Simulation summary

Cd2SSe (No. 59); r²SCAN+D4 (remark: doubtful: it includes the strain energy of another functional's geometry); energy relative to the I41/amd ordering -1.585 meV per atom